Calculated properties

wurtzite CoO(0001) with 5.7 bridging OH per nm² (a model of native cobalt oxide), reaction Hf(NO3)4 → Hf(NO3)3* + NO3*, 1.40 nm² cell | r²SCAN+rVV10 | bond distance of the new Hf-O bond in the final state 2.04 Å | bond distance of the new O-Co bond in the final state 1.99 Å
low-cristobalite SiO2(101) carrying 4.9 Si-H moieties per nm², reaction HfCp(NMe2)3 → Hf(C5H5)(NMe2)2* + NMe2* (opening one of the surface's Si-O bonds; HfCp(NMe2)3 = (cyclopentadienyl)tris(dimethylamido)hafnium), 1.63 nm² cell | r²SCAN+rVV10 | bond distance of the new Hf-O bond in the final state 1.99 Å | bond distance of the new N-Si bond in the final state 1.71 Å